Computed values

[the study of adsorption in HSE06 (starting from r²SCAN+rVV10's structures)] Ba₄BiAsO (I4mm), (110) face: adsorption energy of CO by HSE06 = -1.15 eV